DFT results

crystal	system	theory	minimum nonbonded C(ads)···In(surf) distance [Å]
RuCp2 adsorbed on hydroxylated bixbyite In2O3(111), with 3.4 bridging OH per nm²	coverage 0.56 per nm², intact	r²SCAN+rVV10	3.02